crystal & space group & system & method & remark & initial-state ΔE_B(Zn 2p) w.r.t. perfect crystal (one atom at r = 4.6 Å from defect center, higher-valued of 2 site types at this r) [eV] & initial-state ΔBE(S 2p) vs. defect-free crystal (single atom at r = 4.6 Å from defect center) [eV] \\
\hline
zinc-blende ZnS & F4̄3m & S antisite on the Zn site, in the q = +2 charge state & r²SCAN & such values missed their lab check, which had only other elements & 0.57 & 0.62 \\